DFT results

ordered Sn0.25Ge0.75S in C2/m by r2SCAN meta-GGA => average distance from the S site to its 6 nearest neighbors 2.768 Å
Bi2CS in Cm by DFT (PBE) => average distance from the S site to its 6 nearest neighbors 2.983 Å